Calculated properties

4H-silicon carbide in P63mc, substitutional S impurity at the Si site, Si_k site, net magnetic moment 0 μB when the charge is +2 and 1 μB when it is +1 by DFT (r2SCAN) (remark: the same atoms are lower as another defect; such values missed their lab check) → relaxation energy (charge +2, from the geometry of charge +1) 1.15 eV, Huang Rhys factor (charge +2, from the geometry of charge +1) 16, effective phonon energy (charge +2, along the +2/+1 configuration coordinate) 70 meV, effective phonon energy (charge +1, along the +2/+1 configuration coordinate) 47 meV
β-silicon nitride, Ge–vacancy complex (Ge_Si–V_N), 3-fold Si-coordinated N site, mean distance 1.74 Å, total magnetic moment 0 μB for q = +1 and 1 μB for q = 0, metastable configuration for q = 0 by HISS (remark: such values missed their lab check) → relaxation energy (charge +1, from the geometry of charge 0) 0.90 eV, Huang Rhys factor (charge +1, from the geometry of charge 0) 20, effective phonon energy (charge +1, along the +1/0 configuration coordinate) 38 meV, relaxation energy (charge 0, from the geometry of charge +1) 0.90 eV, Huang Rhys factor (charge 0, from the geometry of charge +1) 20, effective phonon energy (charge 0, along the +1/0 configuration coordinate) 38 meV
wurtzite gallium nitride in P63mc, Sc–vacancy complex (Sc_Ga–V_N), total magnetization (μB): 1 for q = +2, 0 for q = +1 by DFT (r2SCAN) (remark: one charge would lose its carrier to a band; from an extrapolated curve; such values missed their lab check) → relaxation energy (charge +2, from the geometry of charge +1) 0.60 eV, Huang Rhys factor (charge +2, from the geometry of charge +1) 25
HfO2 in Pca21, F on O's site, on the O site with 3 Hf neighbours at a mean 2.10 Å, net spin 1 μB at charge 0 and 0 μB at charge -1, in a metastable form at charge 0 by DD-r2SCAN (remark: one charge is never the lowest (negative U); such values missed their lab check) → relaxation energy (charge 0, from the geometry of charge -1) 1.43 eV, Huang Rhys factor (charge 0, from the geometry of charge -1) 63, effective phonon energy (charge 0, along the 0/-1 configuration coordinate) 19 meV, relaxation energy (charge -1, from the geometry of charge 0) 1.02 eV, Huang Rhys factor (charge -1, from the geometry of charge 0) 38, effective phonon energy (charge -1, along the 0/-1 configuration coordinate) 21 meV
monoclinic gallium oxide, substitutional As impurity at the O site, on O bonded to 4 Ga at 2.01 Å on average, magnetization 1 μB per cell at charge +4 and 0 μB per cell at charge +3 by hybrid DFT (HSE06) (remark: it has rearranged away from the named sites; one charge is never the lowest (negative U); an unsure charge correction; such values missed their lab check) → relaxation energy (charge +4, from the geometry of charge +3) 1.62 eV, relaxation energy (charge +3, from the geometry of charge +4) 1.49 eV
c-silicon, Rh interstitial, total magnetization (μB): 1 for q = 0, 0 for q = -1 by HISS (remark: such values missed their lab check) → relaxation energy (charge 0, from the geometry of charge -1) 0.31 eV, Huang Rhys factor (charge 0, from the geometry of charge -1) 26, effective phonon energy (charge 0, along the 0/-1 configuration coordinate) 12 meV, relaxation energy (charge -1, from the geometry of charge 0) 0.14 eV, Huang Rhys factor (charge -1, from the geometry of charge 0) 13, effective phonon energy (charge -1, along the 0/-1 configuration coordinate) 11 meV
IGZO (InGaZnO4) in P2/m, F interstitial, no cation disorder, net spin moment 3 μB in charge state +2 and 2 μB in charge state +1, charge state +1 being a metastable configuration by DFT (r2SCAN) (remark: the same atoms are lower as another defect; one charge would lose its carrier to a band; depends on the cell's size; such values missed their lab check) → relaxation energy (charge +2, from the geometry of charge +1) 0.28 eV, Huang Rhys factor (charge +2, from the geometry of charge +1) 5.0, effective phonon energy (charge +2, along the +2/+1 configuration coordinate) 17 meV, relaxation energy (charge +1, from the geometry of charge +2) 0.29 eV, Huang Rhys factor (charge +1, from the geometry of charge +2) 5.2, effective phonon energy (charge +1, along the +2/+1 configuration coordinate) 19 meV
HfSiO4 in I41/amd, P on Si's site, net spin 1 μB at charge 0 and 0 μB at charge -1 by hybrid DFT (HSE06) (remark: one charge is never the lowest (negative U); it has rearranged away from the named sites; such values missed their lab check) → relaxation energy (charge 0, from the geometry of charge -1) 3.02 eV, relaxation energy (charge -1, from the geometry of charge 0) 2.33 eV
α-quartz silica, Ag interstitial, total magnetization (μB): 1 for q = 0, 0 for q = -1, metastable minimum for q = -1 by DFT (r2SCAN) (remark: one charge is never the lowest (negative U); such values missed their lab check) → relaxation energy (charge 0, from the geometry of charge -1) 1.28 eV, Huang Rhys factor (charge 0, from the geometry of charge -1) 32, effective phonon energy (charge 0, along the 0/-1 configuration coordinate) 32 meV, relaxation energy (charge -1, from the geometry of charge 0) 1.27 eV, Huang Rhys factor (charge -1, from the geometry of charge 0) 29, effective phonon energy (charge -1, along the 0/-1 configuration coordinate) 36 meV
HZO (HfZrO4) in Pc, substitutional W impurity at the Hf site, total magnetization (μB): 3 for q = -1, 2 for q = -2 by hybrid DFT (HSE06) (remark: one charge is never the lowest (negative U); from an extrapolated curve; such values missed their lab check) → relaxation energy (charge -2, from the geometry of charge -1) 1.01 eV, Huang Rhys factor (charge -2, from the geometry of charge -1) 33
cubic diamond (carbon), substitutional Mo atom, total magnetization (μB): 1 for q = +1, 2 for q = 0 by HISS (remark: such values missed their lab check) → relaxation energy (charge +1, from the geometry of charge 0) 0.07 eV, Huang Rhys factor (charge +1, from the geometry of charge 0) 1.1, effective phonon energy (charge +1, along the +1/0 configuration coordinate) 66 meV, relaxation energy (charge 0, from the geometry of charge +1) 0.10 eV, Huang Rhys factor (charge 0, from the geometry of charge +1) 1.3, effective phonon energy (charge 0, along the +1/0 configuration coordinate) 80 meV
diamond-cubic germanium in Fd-3m, substitutional Cu atom, total magnetization (μB): 1 for q = -2, 0 for q = -3 by hybrid DFT (HSE06) (remark: such values missed their lab check) → relaxation energy (charge -2, from the geometry of charge -3) 0.08 eV, Huang Rhys factor (charge -2, from the geometry of charge -3) 6.6, effective phonon energy (charge -2, along the -2/-3 configuration coordinate) 11 meV, relaxation energy (charge -3, from the geometry of charge -2) 0.09 eV, Huang Rhys factor (charge -3, from the geometry of charge -2) 7.7, effective phonon energy (charge -3, along the -2/-3 configuration coordinate) 12 meV
zinc-blende SiGe in F-43m, B on Ge's site next to a vacancy of Si, an ordered alloy, net spin 1 μB at charge 0 and 2 μB at charge -1 by DD-r2SCAN (remark: the spin is unsure; such values missed their lab check) → relaxation energy (charge 0, from the geometry of charge -1) 0.10 eV, Huang Rhys factor (charge 0, from the geometry of charge -1) 10, effective phonon energy (charge 0, along the 0/-1 configuration coordinate) 10 meV, relaxation energy (charge -1, from the geometry of charge 0) 0.13 eV, Huang Rhys factor (charge -1, from the geometry of charge 0) 12, effective phonon energy (charge -1, along the 0/-1 configuration coordinate) 11 meV
wurtzite aluminum nitride in P63mc, Y–vacancy complex (Y_Al–V_Al), total magnetization (μB): 2 for q = +1, 3 for q = 0, metastable minimum for q = +1 by DFT (r2SCAN) (remark: the same atoms are lower as another defect; may be a broken-symmetry spin state; the spin is unsure; such values missed their lab check) → relaxation energy (charge +1, from the geometry of charge 0) 0.46 eV, Huang Rhys factor (charge +1, from the geometry of charge 0) 10, effective phonon energy (charge +1, along the +1/0 configuration coordinate) 31 meV, relaxation energy (charge 0, from the geometry of charge +1) 0.52 eV, Huang Rhys factor (charge 0, from the geometry of charge +1) 12, effective phonon energy (charge 0, along the +1/0 configuration coordinate) 31 meV
alpha-alumina, substitutional S impurity at the O site, total magnetization (μB): 1 for q = +3, 0 for q = +2, metastable minimum for q = +2 by HISS (remark: it has rearranged away from the named sites; one charge is never the lowest (negative U); such values missed their lab check) → relaxation energy (charge +3, from the geometry of charge +2) 2.03 eV, relaxation energy (charge +2, from the geometry of charge +3) 2.97 eV
baddeleyite (zirconia), substitutional Re impurity at the Zr site, total magnetization (μB): 1 for q = +2, 2 for q = +1 by hybrid DFT (HSE06) (remark: such values missed their lab check) → relaxation energy (charge +2, from the geometry of charge +1) 0.96 eV, Huang Rhys factor (charge +2, from the geometry of charge +1) 20, effective phonon energy (charge +2, along the +2/+1 configuration coordinate) 42 meV, relaxation energy (charge +1, from the geometry of charge +2) 1.03 eV, Huang Rhys factor (charge +1, from the geometry of charge +2) 22, effective phonon energy (charge +1, along the +2/+1 configuration coordinate) 41 meV